| Compound | Space group | System | experimental value | Theory | Remark | Energy of formation [eV/atom] |
|---|---|---|---|---|---|---|
| Sr$_{2}$Mg$_{2}$ZnGa$_{3}$Si$_{4}$ | Cm | - | - | DFT (PBEsol) | - | -0.27 |
| YbNiIn$_{2}$ | Cmcm | - | - | DFT-LDA | doubtful: it includes the strain energy of another functional's geometry | -0.52 |
| CuAl$_{3}$P$_{2}$Te$_{2}$ | P$\bar{4}$m2 | - | - | hybrid DFT (HSE06) | - | -0.58 |
| Sr$_{3}$Mg$_{2}$Cu$_{2}$As$_{4}$ | P$\bar{3}$m1 | - | - | PET-OMat-S+D3(BJ) (machine-learned potential) | - | -0.86 |
| Co$_{2}$AlInO$_{8}$ | P$\bar{1}$ | magnetic ordering: ferromagnetic | - | DFT (PBEsol) | - | -1.34 |
| IrCuZnGa | I$\bar{4}$m2 | - | - | DFT (r2SCAN) | - | -0.27 |
| Pb3HgS4 | P-43m | - | - | DFT (PBEsol) | - | -0.25 |
| Pb2Cd4SSe5 | P3m1 | - | - | r2SCAN+rVV10 | - | -0.61 |
| Sr$_{2}$NiO$_{3}$I | P4/nmm | - | - | hybrid DFT (HSE06) | - | -2.00 |
| Zn$_{2}$PbSe$_{4}$ | I$\bar{4}$2m | - | - | DFT (PBEsol) | - | -0.39 |
| RbGeTe$_{2}$ | I4/mcm | - | - | DFT (r2SCAN) | - | -0.56 |
| Ag2SnBiTe4 | Imma | Imma order with 62% unlike pairs | - | WC | doubtful: it includes the strain energy of another functional's geometry | -0.07 |
| AgNCO | Cm | - | - | hybrid DFT (HSE06) | doubtful: it includes the strain energy of another functional's geometry | -0.21 |
| Li$_{4}$MnPd$_{5}$ | P4/mmm | - | - | MS-B86bl | not the ground state; doubtful: it includes the strain energy of another functional's geometry | -0.39 |
| CrN | P6$_{3}$mc | - | CrN (rock salt (B1), Fm-3m): formation enthalpy = -28.2 kcal/mol (298 K) | DFT-LDA | doubtful: it includes the strain energy of another functional's geometry | -0.94 |
| Ba$_{4}$Co | Fdd2 | - | - | DFT (r2SCAN) | doubtful | 0.25 |
| TlNiAlF$_{6}$ | P312 | - | - | optB88-vdW | - | -2.86 |
| In$_{2}$Al$_{4}$P$_{3}$As$_{3}$ | P3m1 | - | - | WC | doubtful: it includes the strain energy of another functional's geometry | -0.40 |
| HfIr$_{2}$NiGe$_{2}$ | P$\bar{4}$m2 | - | - | DFT (PBEsol) | - | -0.33 |
| La$_{2}$Y$_{3}$ScO$_{9}$ | P3m1 | - | - | MS1 | doubtful: it includes the strain energy of another functional's geometry | -3.59 |
| Ca$_{5}$Pb$_{4}$Al | P4/mmm | - | - | PET-OMAD-S (machine-learned potential) | - | -0.49 |
| ScCuGe | P63/mmc | - | - | DFT (PBEsol) | doubtful | -0.65 |
| TiNb$_{4}$C$_{4}$ | I4/m | - | - | PET-MAD-S 1.6 (machine-learned potential) | - | -0.79 |
| Pb2TiBiSe6 | R-3 | - | - | PET-OMat-S (machine-learned potential) | - | -0.51 |